Computed values

crystal & symmetry & case & method & result \\
\hline
Ba1 Cu1 La1 O5 Tl1 & Aem2, No. 39 & - & r²SCAN & enthalpy of formation -2.09 eV per atom \\
BAsO3 & R3 & - & r²SCAN & mean atomic volume 31.8 Å3/atom \\
Be1 P1 Rb1 & Pmn2₁, No. 31 & - & HSE06 & computed minimum vertical gap between the valence and conduction bands 2.02 eV \\
As4 Cr2 La1 Sr1 & P2₁/m, No. 11 & - & PBE & magnetic moment 0.00 μB per atom \\
Ba1 Gd2 S5 Zn1 & I4/mcm, No. 140 & - & PBE & magnetic moment 0.00 μB per atom \\
Cd1 Cl3 Li1 & R3̄m, No. 166 & - & vdW-DF3-opt2 & mean atomic volume 24.9 Å3/atom \\
Nd2 O2 Se1 & P3̄m1, No. 164 & - & r²SCAN & crystallographic density Dx 6.78 g/cm3; E_hull (compound itself excluded from the hull) -119 meV atom⁻¹ \\
Mo2 O3 & Immm, No. 71 & - & r2SCAN+U & largest local moment 1.71 μB; μ_0M_s 0.00 T; FM stabilisation energy against the most favourable competing order -1379.4 meV per magnetic atom \\
Cd1 Ru1 Zn1 Zr6 & P6̄, No. 174 & - & r²SCAN & enthalpy of formation -0.21 eV per atom \\
F6 Na1 Y1 Zn1 & R3, No. 146 & - & PBE & crystallographic density Dx 3.47 g/cm3; E_hull (compound itself excluded from the hull) 53 meV atom⁻¹; E_coh 4.65 eV per atom \\
Ba1 Ga2 Se4 & I422, No. 97 & - & r²SCAN & clamped-ion permittivity ε∞ computed with the r2SCAN functional 5.57 \\
Al1 Au1 Li1 Mn1 & F4̄3m, No. 216 & - & r²SCAN & largest local moment 4.03 μB; μ_0M_s 0.78 T; absolute DOS spin polarization at EF 65 %; FM stabilisation energy against the most favourable competing order 168.1 meV per magnetic atom \\
Nb1 Pb1 Se3 & Pma2, No. 28 & - & r²SCAN & crystallographic density Dx 6.72 g/cm3; E_hull (compound itself excluded from the hull) 46 meV atom⁻¹; E_coh 4.19 eV per atom; N(EF) 0.38 per eV per atom \\
Be1 Co1 Si1 & Imm2, No. 44 & NM calculation & r²SCAN & bulk elastic modulus 208 GPa \\
Ga4 La5 Ni1 & P1̄, No. 2 & - & r²SCAN & largest local moment 0.08 μB; μ_0M_s 0.03 T; absolute DOS spin polarization at EF 17 %; FM stabilisation energy against the most favourable competing order 3 meV per magnetic atom \\
Bi8 Cu2 Mn7 & P3̄m1, No. 164 & - & r2SCAN+rVV10 & magnetic moment 1.60 μB per atom \\